Calculated properties

ordered In$_{0.625}$Al$_{0.25}$Ga$_{0.125}$Te (C2) by DFT (PBEsol) (remark: doubtful: the cell and its end members may not have kept one structure) → energy of mixing from In5Ga3Te8 and In5Al3Te8 in the C2 structure -30.09 meV/atom